Compound & Symmetry & Method & Volume [Å³ per atom] \\
\hline
LaRh3Ge2 & P6/mmm & r²SCAN & 17 \\
EuNiO2 & P4/mmm & r²SCAN & 12 \\
Y3Ta5C7 & R3m & GGA-PBE & 13 \\
SrPbMoO5 & C2/m & r²SCAN & 17 \\